First-principles data

Formula & Symmetry & Case & Theory & Result \\
\hline
TaMo & Pm-3m & on the lattice of WMo & r2SCAN meta-GGA & near-Fermi-level density of states (DOS, window half-width ≈ 0.2 eV) 0.526 states/eV per atom; ⟨v$_F$⟩ 8.778 10⁵ m/s; direction-averaged ω$_p$ 8.533 eV; directionally averaged resistivity–mean free path product 6.576 10⁻¹⁶ Ω m² \\
L12 ZrIr$_3$ & - & - & r2SCAN meta-GGA & near-Fermi-level density of states (DOS, window half-width ≈ 0.2 eV) 0.631 states/eV per atom; ⟨v$_F$⟩ 5.380 10⁵ m/s \\